- ordered Ga0.75Al0.25As (#25): r2SCAN computed direct gap E_g,dir 1.308 eV [measured: Ga0.75Al0.25As (alloy, F-43m): band gap = 1.81 eV (film, 300 K, direct, reflectivity)]
- Hf2CO (P4/nmm): LDA atomic volume 11.6 A^3/atom
- TiRh7 (Fm-3m), +1% biaxial strain in the (001) plane: PBEsol average DOS within approximately ±0.2 eV of the Fermi level 0.875 states/eV per atom, total energy per atom referenced to zero strain 3.718 meV atom⁻¹, half-trace of the in-plane stress tensor (compression negative) 4.293 GPa
- AsBaCs (#129): PBEsol (remark: doubtful) ε_s 11.0
- CdMg4SSe4 (#119): PET-OMat-S (machine-learned potential) atomic volume 26.7 A^3/atom
- CGeSi8 (#160), on the lattice of SnSi8C: PET-OMat-S (machine-learned potential) softest optical mode frequency at q = 0 (negative if unstable) 73.11 cm^-1
- Al2MnV (#44): HSE06 cell length a 4.130 Å, unit-cell edge length b 4.137 Å, c 5.845 Å, theoretical density 5.316 g/cm^3, average nearest-neighbor distance ⟨d_NN⟩ 2.528 Å, average nearest-neighbor distance around V (CN = 8) 2.531 Å
- Zn2SiO4 (zinc orthosilicate) (#164): PBEsol orientationally averaged electronic relative permittivity ε_r,∞ 3.751, static refractive index n(0) averaged over directions 1.937, linear birefringence (e-ray index minus o-ray index) 0.041 [measured: Zn2SiO4 (rhombohedral, R-3): size of the birefringence = 0.02; Zn2SiO4 (willemite, R-3): refractive index = 1.7 (at 589 nm)]
- Ti2Ag (I4/mmm): HSE06 average DOS within approximately ±0.2 eV of the Fermi level 0.382 states/eV per atom, average Fermi velocity 5.270 10⁵ m/s
- WPtCuZn (F-43m): HSE06 softest optical mode frequency at q = 0 (negative if unstable) 112.1 cm^-1
- hexagonal close-packed aluminium, -0.8% uniaxial strain along [0001]: vdW-DF2 (remark: without LO-TO splitting) ω_max(Γ) 279 cm^-1
- Al2GaN4Sc (#6): PET-MAD-S 1.6 (machine-learned potential) ΔH_f -1.42 eV atom⁻¹
- CaClO6Rh (#149): r2SCAN theoretical density 4.370 g/cm^3, average nearest-neighbor distance ⟨d_NN⟩ 1.838 Å, cell length a 4.919 Å, c 4.977 Å, avg. NN distance at the Cl site (6 neighbors) 1.747 Å
- La2Zn2Zr3 (#160): PET-MAD-S 1.6 (machine-learned potential) (remark: without LO-TO splitting) ω_max(Γ) 209 cm^-1
- Ba2Bi2Ca (#164): PBEsol theoretical density 5.884 g/cm^3, average nearest-neighbor distance ⟨d_NN⟩ 3.432 Å, cell length a 5.711 Å, c 7.321 Å, average nearest-neighbor distance around Ba (CN = 11) 3.869 Å, average nearest-neighbor distance around Ca (CN = 11) 3.765 Å
- Ta2NbRu (P4/mmm), -0.75% biaxial strain in the (100) plane: PBEsol atomic volume 16.2 A^3/atom
- GaNi2Y2 (#71): PBEsol cell length a 4.131 Å, unit-cell edge length b 5.285 Å, c 8.176 Å, theoretical density 6.790 g/cm^3, average nearest-neighbor distance ⟨d_NN⟩ 2.610 Å
- Ag2GaScSe4 (#82): SCAN computed direct gap E_g,dir 1.817 eV
- α-PbO2-type GeO2 (Pbcn), +5.4% shear strain between [001] and [010]: AM05 (remark: without LO-TO splitting) ω_max(Γ) 782 cm^-1 [measured: unstrained GeO2 (rutile, P42/mnm): highest zone-centre phonon = 870 cm⁻¹ (single crystal, B2g, Raman)]
- Ti2N (dititanium nitride) (#162): HSE06 average DOS within approximately ±0.2 eV of the Fermi level 0.519 states/eV per atom
- AlCoRuZr (#216): PET-OMat-S (machine-learned potential) polycrystalline longitudinal elastic wave velocity v_l 6.127 km s⁻¹, polycrystalline transverse sound velocity 3.335 km s⁻¹, elastic-constant Debye temperature T_D 451.7 K
- Li2YBiTe4 (P2/m): r²SCAN+D3(BJ)+SOC ΔH_f -1.04 eV atom⁻¹
- GeO8SrV2 (#12): HSE06 computed bandgap energy 4.61 eV
- NiSn2 (#225): PBEsol (remark: doubtful) average Fermi velocity 8.665 10⁵ m/s